Simulation summary

strained cells' stresses (r2SCAN+rVV10) gives CdZnSb2 [Pca21] (temperature: 600, bands: hse06, carriers: electrons, doping: 19) a longitudinal modulus, as AMSET was given it of 84 GPa.
strained cells' stresses (r2SCAN) predicts that Ag₂MgSnSe₄ [Pc] (temperature: 300, bands: hse06, carriers: holes, doping: 19) has a longitudinal modulus, as AMSET was given it of 66 GPa.